Calculated properties

## reaction HCOOH* → HCO* + OH* on Ir(211) precovered with 1.6 (MeCp) per nm², 1.82 nm² surface supercell
r2SCAN+rVV10//rev-vdW-DF2 results
remark: the same calculation in rev-vdW-DF2 missed its lab check on clean surfaces' barriers
activation barrier from the adsorbed reactant: 0.42 eV
reverse activation barrier from the separately adsorbed products: 1.41 eV

## α-quartz SiO2 (space group #154), P_Si–C_O center, M_tot = 1 μ_B at q = 0, M_tot = 0 μ_B at q = -1
DD-r2SCAN results
remark: such barriers missed their lab check, and real ones can be far lower
classical capture barrier from the configuration-coordinate curves (electron capture at charge 0): 1.13 eV
Marcus capture barrier (electron capture at charge 0): 1.04 eV

## zircon-type HfSiO4, Ti_Hf–P_Si center, charge +1, C2v symmetry, local vibrational mode: the only one
r2SCAN results
remark: may lie within the host's longitudinal optical band
share of the mode's kinetic energy (on the defect's P): 0.28
share of the mode's kinetic energy (on an O 1.53 Å from the defect's P, the higher in share of 2 such): 0.16
share of the mode's kinetic energy (on an O 1.53 Å from the defect's P, the lower in share of 2 such): 0.15
share of the mode's kinetic energy (on an O 1.55 Å from the defect's P, the higher in share of 2 such): 0.07
share of the mode's kinetic energy (on an O 1.55 Å from the defect's P, the lower in share of 2 such): 0.07
angle of the motion from the c axis (for the defect's P): 0 degrees

## Mo (space group Im-3m), cleavage through a sheet of Al on Mo sites in the (100) plane, 2.52 Al per nm² or 1 per 4 primitive cells of the plane, neutral cell, cut between atomic planes 1.58 Å apart
RPBE on rescaled r2SCAN geometries results
remark: not checked against measurements; may be of another magnetic state
relaxed work of separation (both faces together): 5.49 J/m²

## a-In–Ga–Zn–O with cation ratio In:Ga:Zn = 2:1:3, O atom (bonded to 4 In; 3.02 Å from the defect) at interstitial H (charge -1; as a hydroxyl; nearest metals Zn at 2.5 Å, Zn at 2.6 Å, Zn at 2.6 Å, Ga at 2.7 Å and In at 2.7 Å)
HSE06 on r2SCAN geometries results
remark: such values missed their lab check; a learned potential made the glass; it may ionize in a larger cell; metals trap two of the electrons, and in HSE06 such forms are almost never as stable as charge +1; the sign means little, as η is near 1
quadrupole coupling C_Q of ¹⁷O: -1.90 MHz

## Pt (space group #225), densely packed step exposing a triangular microfacet (step B) on the (111) facet, obtained from the unreconstructed stepped (553) surface with single-layer steps and 10.4 Å terraces
r2SCAN+rVV10 on rescaled PBEsol geometries results
remark: this method missed its lab check
step formation energy per period: 303 meV
step formation energy per length: 108.8 meV/Å

## cristobalite-like GeSe2 (space group #122), C_Se center
r2SCAN+rVV10 with HSE06 band edges results
remark: a charge may not be stable
transition level above valence band (+2/+1): 0.14 eV
transition level below conduction band (+2/+1): 2.23 eV

## low-density a-InGaZnO4 (ρ = 4.75 g/cm³), O atom (of a hydroxyl; neighbours Ga at 2.05 Å (which has 5 O), Zn at 2.15 Å (4 O), In at 2.33 Å (5 O); H at 0.972 Å; 0.97 Å from the defect) at interstitial H (charge +1; as a hydroxyl; nearest metals Ga at 2.4 Å, Zn at 2.6 Å, In at 2.7 Å, Ga at 3.2 Å and Zn at 3.3 Å), 1 eV broadening, energies calibrated against the measured ZnO peak
r2SCAN with a full core hole results
remark: not checked against measurements; a learned potential made the glass; includes a lasting rearrangement of the glass
peak cross-section of the O K-edge absorption (1st of 2 peaks): 1.80 Mb
peak cross-section of the O K-edge absorption (2nd of 2 peaks): 0.89 Mb

## argutite (GeO2), Mn_Ge center, charge -1, spin 2, about D2h symmetry, nucleus: Ge with 6 O at 1.85 to 1.93 Å, 2.86 Å from the atom with the most spin, mean of 2 alike
r2SCAN on HSE06 geometries results
remark: the isotropic part lacks core polarization
isotropic ⁷³Ge hyperfine coupling a: -4.43 MHz
axial ⁷³Ge hyperfine coupling b (A∥ = a + 2b): -0.17 MHz

## monoclinic HfO2 (space group #14), H_i–V_O center, on O bonded to 4 Hf at 2.20 Å on average, magnetization 0 μB per cell at charge -1 and 1 μB per cell at charge -2
HISS + one-dimensional multiphonon theory with HSE06 coupling results
remark: such values missed their lab check badly, and real capture can be far faster
direct multiphonon capture cross-section at 300 K (electron capture at charge -1): 1.1e-16 cm²

## amorphous In2O3 (a-In2O3), O atom (bonded to 3 In; 2.81 Å from the defect) at an O vacancy holding one H (charge +1; as H on metal; the missing O was bonded to 4 In; nearest metals In at 2.1 Å, In at 2.1 Å, In at 2.4 Å, In at 2.5 Å and In at 3.5 Å)
r2SCAN results
remark: such values missed their lab check; a learned potential made the glass
quadrupole coupling C_Q of ¹⁷O: 5.18 MHz
field-gradient asymmetry η: 0.89

## the reaction cyclo[CH(SiH2)CHCHCHCH]* → cyclo[CH(SiH)CHCHCHCH]* + H* on Si-terminated HfSi(210) (axes b < c < a)
RPBE//rev-vdW-DF2 results
activation barrier from the adsorbed reactant: 0.08 eV

## intermediate (IM) on the aqueous-phase pathway for Ta–O bond breaking by HF in the TaO(OH)2-OTaO(OH)2 cluster model of Ta2O5, 2 further explicit waters, etchant at 1 mol/L, a path on which the metal first binds the new group; at this point: with the bond whole and a new group other than water on the metal
B3LYP-D4/C-PCM results
Ta-O distance (bond to the leaving group): 1.926 Å
Ta-F distance (new bond): 1.965 Å
angle between the new bond and the bond to the leaving group: 92 degrees

## aqueous cleavage of the Si-O bond of SiH(CH3)2-OSiH3 (a cluster model of a silylated oxide or low-k film) by HF, 3 added explicit waters, c(etchant) = 1 mol/L, along the associative path
ωB97M-V/SMD//B3LYP-D4 results
remark: this method missed its lab check; the change with temperature is unreliable
Gibbs energy barrier at 80 °C (largest rise from the reactants or any minimum reached first): 96.4 kJ/mol
log10 of the Eyring rate per bond in s⁻¹ (80 °C, 1 mol/L of etchant): -1.4

## elementary step SiH3N(CH3)2* → SiH2N(CH3)2* + H* on the Si termination of tetragonal WSi2(112) at 8.0 nm⁻² Cl precoverage, 1.24 nm² surface supercell
harmonic transition-state theory on RPBE//rev-vdW-DF2 results
remark: the surface itself rearranges; the layer has a lower arrangement that the search missed; may include a further rebuilding of the surface; may be too fast, as any rise to the separated fragments isn't counted; the reactant is unbound in this method, so this means little
log10 of the forward rate constant in s⁻¹ (200 °C): -12.9
log10 of the forward rate constant in s⁻¹ (300 °C): -8.6
log10 of the forward rate constant in s⁻¹ (400 °C): -5.6

## the reaction AlH3(N(CH3)3)* → AlH3* + N(CH3)3* on Al/Ni-terminated NiAl(110) precovered with 1.2 iPr-amd per nm², 1.64 nm² cell, iPr-amd: N,N'-diisopropylacetamidinate
rev-vdW-DF2 results
remark: this method missed its lab check on clean surfaces' barriers; only an estimate, as no saddle converged
activation barrier from the adsorbed reactant: 0.81 eV
energy of the transition state relative to the gas-phase reactant: -0.82 eV